First-principles data

| compound | space group | system | method | result |
|---|---|---|---|---|
| NbW2MoS8 | Pmm2 | +1% biaxial strain in the (010) plane | PBE+D3(BJ) | electronic DOS in a window of about ±0.4 eV centered on the Fermi energy 0.225 states/eV per atom; strain energy per atom 2.915 meV/atom; mean in-plane normal stress in the tension-positive convention 2.675 GPa |
| TaWN2 | Pmm2 | +1.5% biaxial strain in the (001) plane | LAK | electronic DOS in a window of about ±0.4 eV centered on the Fermi energy 0.389 states/eV per atom |
| NiPdRh4S8 | F-43m | at 1.5 GPa | PBE | electronic DOS in a window of about ±0.4 eV centered on the Fermi energy 0.611 states/eV per atom |
| HfZr5N6 | C2/m | ε_biax = +1.5% in the (010) plane | r²SCAN | electronic DOS in a window of about ±0.4 eV centered on the Fermi energy 0.309 states/eV per atom; strain energy per atom 8.158 meV/atom; mean in-plane normal stress in the tension-positive convention 7.368 GPa |